DFT results

Compound; Symmetry; Theory; Result
monoclinic Ta3NbSn; C2/c, #15; DFT-r2SCAN; "mean Bader charge (Ta) 0.12 e; mean Bader charge (Nb) 0.29 e; mean Bader charge (Sn) -0.65 e"
monoclinic CsPb(BF4)3; Cm, #8; r²SCAN shifted to the HSE06 gap + SOC; "onset of direct absorption at 1 per μm 7.23 eV; theoretical onset above band gap 0.00 eV; onset of direct absorption at 10 per μm 7.23 eV; direct absorption at 589 nm 0.00 per μm; efficiency of an ideal solar cell 0.5 μm thick by direct absorption 0.0 %"
tetragonal Zr2PdCu2; P4/mbm, #127; DFT-r2SCAN; "nearest neighbours (Cu–Cu) 2.43 Å; nearest neighbours (Zr–Cu) 2.63 Å; nearest neighbours (Pd–Cu) 2.73 Å"
orthorhombic GdCdTiSbO7; Imma, #74; DFT-r2SCAN; "electrons per atom (filled shells, Gd 5d) 1.1; band centre from the valence band top (filled shells, Gd 5d) -2.42 eV; electrons per atom (filled shells, Gd 4f) 7.1; band centre from the valence band top (filled shells, Gd 4f) -2.23 eV; electrons per atom (filled shells, Cd 4d) 10; band centre from the valence band top (filled shells, Cd 4d) -6.04 eV"
orthorhombic KTl2AgCl4; Imma, #74; r²SCAN+rVV10; "electrons per atom (filled shells, K 3p) 6.0; band centre from the valence band top (filled shells, K 3p) -12.20 eV; electrons per atom (filled shells, Tl 6s) 1.9; band centre from the valence band top (filled shells, Tl 6s) -3.68 eV; electrons per atom (filled shells, Tl 6p) 0.8; electrons per atom (filled shells, Ag 4d) 9.9"
monoclinic Ag5Te2Se2; C2/m, #12; r²SCAN+rVV10; "reflectance (450 nm) 37 %; reflectance (550 nm) 35 %; reflectance (633 nm) 31 %; reflectance (650 nm) 31 %"
orthorhombic La3MgPt2AuIn2; Amm2, #38; DFT-r2SCAN; "width of hyperbolic range 0.00 eV; mean interband ε2 from 800 to 2500 nm 33"
hexagonal Mn3Ni; P6_3/mmc, #194; DFT-r2SCAN; "states at the Fermi level per eV per atom of its element (Mn 3d) 0.35; states at the Fermi level per eV per atom of its element (Ni 3d) 0.25"